Simulation summary

We ran r²SCAN on a neutral missing Ge atom in Ca3PdIn3Ge2 (space group #157) (27-atom cell, from the pure elements) and found that its energy of formation is 1.2 eV.
When YZr5N6 (space group C2/m) is calculated with MS-PBEl, the density of states N(E) averaged over approximately EF ± 0.4 eV is 0.286 states/eV per atom.
When the (001) surface of ZrPdSn (space group Pnma) (11.8 Å film) is calculated with r²SCAN, the work function φ is 4.7 eV.
When a neutral Al vacancy in La3CuAl3Si2 (space group P31m) (27-atom cell, from the pure elements) is calculated with PET-MAD-S 1.6 (machine-learned potential), the energy of formation is 1.1 eV.
We ran PET-OMat-S (machine-learned potential) on Ti4TlIn3Sn4 (space group #8) and found that its Hill-averaged shear modulus GH is 36.90 GPa, its polycrystalline Young's modulus (Hill) is 95.45 GPa, its highest Γ-point phonon frequency of the simulation cell is 208.4 1/cm, its Poisson's ratio (Voigt–Reuss–Hill average) is 0.293, its longitudinal sound velocity vl (polycrystalline) is 4.008 km/s and its transverse acoustic velocity vT in polycrystalline form is 2.167 km/s.
When a Sb substitutional on Nb in 2H-NbS2 (1 in 8) is calculated with GFN1-xTB (tight binding) (remark: doubtful: it relaxed to a cell whose proportions differ from the given one's by over 8%), the density of states N(E) averaged over approximately EF ± 0.4 eV is 0.880 states/eV per atom.
When an InAl2NAs2(010) slab (space group #8) (5.6 Å film) is calculated with PBEsol, the IP is 5.1 eV.
When a S substitutional on P in W3P (space group #5) (1 in 8) is calculated with r2SCAN+SOC (remark: doubtful: it includes the strain energy of another functional's geometry), the substitution energy is 1.6 eV.